Calculated properties

Formula; Symmetry; Case; Method; Remark; Result; experiment
MoHfSb4; Cm, monoclinic; -; PBE0-1/3; doubtful; "computed largest energy gap near the Fermi level 1.109 eV; computed occupied-unoccupied gap 1.109 eV"; -
Al5Ni4Ru; P4/m, tetragonal; neutral V_Al (8-fold site), 30-atom cell; TM; -; density of electronic states g(E) within roughly 0.4 eV on either side of the Fermi level 0.473 states/eV per atom; -
layered hexagonal MoMgN2; -; Sc_Mg, 12.5% Sc; r²SCAN; doubtful: the moment doesn't fit the electron count, so bands are partly filled on this k-mesh; "M_tot per cell 0.876 Bohr magnetons; largest local magnetic moment (spin contribution) 0.092 Bohr magnetons"; -
Pd6MnV2; C2/m, monoclinic; -; LDA (VWN); -; net magnetization 0.39 μ_B/atom; -
InIr2Mg; Fm-3m, cubic; Ca_Mg, 1 in 8; r²SCAN; -; "lattice parameter a 6.348 Å; average distance from the dopant site to its 8 nearest neighbors 2.824 Å; relative variation of the volume per atom 1.554 %"; -
Mo5Al2; R-3m, rhombohedral; -; r2SCAN+D3(BJ); -; computed band gap 0.00 eV; -
PtHf2Se4Te2; Cm, monoclinic; isolated sheet, 1 layer; HSE06+D3; -; "⟨dNN⟩ 2.606 Å; thickness d from the bottommost to the topmost atom 3.464 Å; lattice parameter a 3.805 Å; b 19.09 Å"; -
NiSc4CaO8; R3m, rhombohedral; neutral V_Ca, 56-atom cell; EV93; -; "M_tot per cell 5.996 Bohr magnetons; largest local magnetic moment (spin contribution) 1.565 Bohr magnetons"; -
Hf2ZrN2; R3m; (11-20) surface, 11.2 Å film; GGA-PBEsol; -; workfunction 3.44 eV; -
Ni5Ir3; Cmmm, orthorhombic; -; GGA-PBEsol; -; density of electronic states g(E) within roughly 0.4 eV on either side of the Fermi level 1.529 states/eV per atom; -
V5Se8; C2/m, monoclinic; neutral Se_V (site 2 of 3), 26-atom cell; HSE06; doubtful; "M_tot per cell 7.435 Bohr magnetons; largest local magnetic moment (spin contribution) 1.918 Bohr magnetons"; -
ordered Ga0.2Al0.8Sb; I-4m2, tetragonal; (100) surface plane, 4.4 Å film; HSE06; -; computed direct band gap 1.989 eV; Ga0.2Al0.8Sb (alloy, F-43m): band gap 1.49 eV (300 K, cast ingot, p-type 8.6e17 to 2.8e18 cm-3, optical)
NH4At; P-43m; (110) surface, 6.2 Å film; r2SCAN+D3(BJ); -; ionisation energy 5.22 eV; -
Zr7ScPb8; Cm; -; HSE06; -; computed band gap 0.00 eV; -
m-NbLaO4; -; Au_Nb, 1 in 4; r²SCAN; doubtful: the cells may differ in a second way, such as a distortion that only some of them made, so their differences needn't come from the stated change; ΔE_sub 12.40 eV; -
AlCoV2; I4/mmm, tetragonal; neutral vanadium on the Al site, 32-atom cell; LDA; -; "density of electronic states g(E) within roughly 0.4 eV on either side of the Fermi level 1.026 states/eV per atom; degree of spin polarisation around EF -0.09 %; largest local magnetic moment (spin contribution) 0.051 Bohr magnetons"; -
orthorhombic CoSe2; Pnnm; (010) surface, 14.3 Å film; LDA; doubtful: it includes the strain energy of another functional's geometry; E_surf 0.69 J m-2; -
AuSn3Nb8C4; Imm2, orthorhombic; -; r²SCAN; -; volume per atom 15.7 Å^3/atom; -
Sc3Zr5Si; Fmm2, orthorhombic; -; r²SCAN; -; volume per atom 21.9 Å^3/atom; -
K2IClF2; I4mm, tetragonal; -; HSE06; -; volume per atom 26.1 Å^3/atom; -
Pt2AuLa; Cmcm, orthorhombic; -; GGA-PBEsol; -; volume per atom 20.4 Å^3/atom; -
Cu8Se; I4/mmm, tetragonal; -; PET-MAD-S 1.6 (machine-learned potential); without LO-TO splitting; highest Γ-point phonon frequency 208 cm⁻¹; -
NaCs2AsBr6; Fm-3m, cubic; -; r²SCAN; -; lattice parameter a 11.12 Å; -
CdNaK2F6; I4/m, tetragonal; Hg_Cd, 1 in 4; r2SCAN+SOC; -; ΔE_sub 1.77 eV; -
BaAu2In; R-3m; neutral Au vacancy, 32-atom cell; r²SCAN; -; density of electronic states g(E) within roughly 0.4 eV on either side of the Fermi level 0.531 states/eV per atom; -
NbCo6Al5; Cmmm; (010) surface, 18.3 Å film; GGA-PBEsol; -; "⟨dNN⟩ 2.441 Å; film thickness (nucleus to nucleus) 16.47 Å; minimum distance between any two atoms 2.380 Å"; -
MnScCsBr6; P312, trigonal; (11-20) surface plane, 10.2 Å film; PBEsol+DMFT; -; "largest persistent d-electron local moment in the paramagnet 4.873 Bohr magnetons; largest instantaneous d-electron local moment 4.886 Bohr magnetons"; -
ordered Zr0.6Ti0.4S2; P-1, triclinic; Se_S (site 2 of 5), 1 in 20; HSE06+D3(BJ); -; "computed largest energy gap near the Fermi level 1.212 eV; computed occupied-unoccupied gap 1.212 eV"; -
Al6Ni3CuPt6; I4mm, tetragonal; -; PET-OMat-S (machine-learned potential); -; volume per atom 14.1 Å^3/atom; -
K2Na2Ag2SbBi; Pm, monoclinic; -; r²SCAN; -; E_form -0.41 eV/atom; -
Ag2GeSTe2; Cmc21, orthorhombic; (010) surface plane, 3.6 Å film; TM; doubtful: it includes the strain energy of another functional's geometry; E_surf 0.26 J m-2; -
Al2Pt7Ca3; C2/m, monoclinic; neutral V_Ca (16-fold site), 36-atom cell, from the pure elements; GGA-PBEsol; doubtful: a label or description may not fit the structure that was computed; energy of formation 2.71 eV; -